{"formula": "In2Zn6N", "sg": "Fm-3m", "xc": "HSE", "remark": "without LO-TO splitting", "top zone-centre optical mode [cm-1]": 240}
{"formula": "orthorhombic tridymite (silica)", "sg": "C2221", "case": "+2% biaxial strain in the (100) plane", "observed": "unstrained SiO2 (phase not stated): band gap 9.0 eV (300 K)", "xc": "HISS", "calculated energy gap [eV]": 8.18}
{"formula": "Be3Zn2SeTe4", "sg": "R3m", "case": "-1.5% uniaxial strain along [11-20]", "xc": "GGA-PBEsol", "remark": "doubtful", "mean electronic dielectric constant ε∞": 7.851, "long-wavelength index of refraction (isotropic average)": 2.802}
{"formula": "RaPH", "sg": "R3m", "xc": "GGA-PBEsol", "remark": "doubtful", "mean electronic dielectric constant ε∞": 6.962, "long-wavelength index of refraction (isotropic average)": 2.639}